Simulation summary

Crystal	Space group	Case	Method	Remark	V/N [A^3/atom]
Mo2Ag3Co3	Amm2, no. 38	uniaxial strain ε = +1.5% along [010]	PBEsol	-	14.1
ZrAu6Al	P4/mmm, no. 123	-	r2SCAN	-	17.8
Ta2ZnC	R-3m, no. 166	-	r2SCAN+SOC	-	14.2
ordered MgSi0.25Ge0.75P0.5As1.5	P1, no. 1	uniaxial strain ε = +0.75% along [001]	PET-OMat-S (machine-learned potential)	-	24.5
ScNiBi2	P4/nmm, no. 129	P = 1 GPa	r2SCAN	-	22.0
ordered Mg0.25Hg0.75S	R3m, no. 160	uniaxial strain ε = +2% along [1-100]	HSE06	-	25.3
spinel cadmium gallate	-	P = 4 GPa	HSE06	-	11.3
SnZnSe2	P3m1, no. 156	P = 4 GPa	rev-vdW-DF2	-	25.0
MnMoP2	P63/mmc	-	r2SCAN	doubtful	13.8
Ga8NAs4Sb3	R3m	-	r2SCAN	-	23.6
Heusler TaCo2Al	-	(110) biaxial strain, ε = -2%	EAM (force field)	-	13.5
TaPt6Ni2	C2/m, no. 12	-	EAM (force field)	-	14.2
Ca3ZnO	Pm-3m, no. 221	-	PBEsol	-	21.6
V5Ir	Cmmm	at 6 GPa	r2SCAN	-	13.0
WTa2S2Se4	P3m1, no. 156	-	rev-vdW-DF2	-	21.3
La4Al3Cd	C2/m	-	PET-OMAD-S (machine-learned potential)	-	25.8
Co3Pt2	P-3m1, no. 164	(0001) biaxial strain, ε = -1.5%	MACE-MPA-0 (machine-learned potential)	-	13.0
ZrHf2S	Cmcm	-	PET-OMat-S (machine-learned potential)	-	19.2
Ti2NbNi3Cu3Al3	Imm2	at 10 GPa	PBEsol	-	12.3
In2Ga4AlP7	R3m, no. 160	P = 4.5 GPa	r2SCAN	-	20.7
RhAg3Cu4	Pmm2, no. 25	-	PET-OMat-S (machine-learned potential)	-	14.4
NaBSe2	I-42d	-	HSE06	-	19.6
ordered CaGa3Si0.5Ge0.5	Amm2, no. 38	-	r2SCAN	-	20.1
HfPd8	I4/mmm, no. 139	uniaxial strain ε = +1% along [001]	GFN1-xTB (tight binding)	-	16.7